Within harmonic transition-state theory on RPBE//rev-vdW-DF2, Si$_2$H$_6$* dissociation to SiH$_3$SiH$_2$* + H* on Br/Mo(110) with 3.6 Br atoms/nm² (1.12 nm² cell) (remark: may be too fast, as any rise to the separated fragments isn't counted; a reactant or product has no intact minimum; further bonds break past the saddle) is found to have a log10 of the unblocked reaction probability per gas-surface encounter at 300 °C (no blocking by the layer) of 0.0. the reaction Ru(cymene)(chd)* → Ru(cymene)* + chd* on Ru(10-15) precovered with 5.9 NH per nm² (1.69 nm² cell, chd: 1,3-cyclohexadiene, cymene: p-cymene) was studied in harmonic transition-state theory on RPBE//rev-vdW-DF2 (remark: the layer rearranges into a higher form than its reference, and a lower one may exist; the search may have missed a lower arrangement of the layer; may be too fast, as any rise to the separated fragments isn't counted), where its log10 of the unblocked reaction probability per gas-surface encounter at 300 °C (no blocking by the layer) equals -22.4. Within harmonic transition-state theory on optB88-vdW//rev-vdW-DF2, scission of surface-bound Ir(CH$_2$CHCH$_2$)(CO)$_3$ into surface-bound Ir(CH$_2$CHCH$_2$)(CO)$_2$ and CO on Ir(211) predosed with O to 7.7 atoms/nm² (1.82 nm² cell) (remark: the same calculation in rev-vdW-DF2 missed its lab check on clean surfaces' barriers; may be too fast, as any rise to the separated fragments isn't counted) is found to have a log10 of the unblocked reaction probability per gas-surface encounter at 300 °C (no blocking by the layer) of 0.0. Within harmonic transition-state theory on rev-vdW-DF2, the reaction Rh(MeCp)(chd)* → Rh(chd)* + (MeCp)* on Rh(111) precovered with 7.6 O per nm² (1.57 nm² cell, chd: 1,3-cyclohexadiene) (remark: this method missed its lab check on clean surfaces' barriers; the layer has a lower arrangement that the search missed; the search may have missed a lower arrangement of the layer; any barrier to entering the layer is left out; may be too fast, as any rise to the separated fragments isn't counted) is found to have a log10 of the unblocked reaction probability per gas-surface encounter at 300 °C (no blocking by the layer) of -3.9.